According to LAK on r²SCAN geometries, an In atom (neighbours O at 2.03, 2.16, 2.22 and 2.32 Å; H at 1.89 and 2.45 Å; nearest metal In at 3.13 Å; 1.89 Å from the defect) at an O vacancy holding two H (charge 0; as two H on metals; the missing O was bonded to 2 In and 1 Zn; nearest metals In at 2.0 Å, In at 2.4 Å, Zn at 3.2 Å, Ga at 3.3 Å and Ga at 3.6 Å) in a-InGaZnO₄ (remark: such values missed their lab check, which had only other elements; a learned potential made the glass) has a QCC C_Q for In-115 of -341 MHz and a quadrupolar asymmetry parameter η_Q of 0.38.